Calculated properties

With HISS, we obtain for N on C's site near the interface of nitrided SiO2 on the polar faces of 4H-SiC (1.4 Å into the 4H-SiC from interface 1, the Si face, (0001), of 4H-SiC against nitrided SiO2) (remark: one site in one model; one charge is only metastable; the same calculation in HSE06 missed its lab check) an Et − Ev (+1/0), 4H-SiC of 3.76 eV.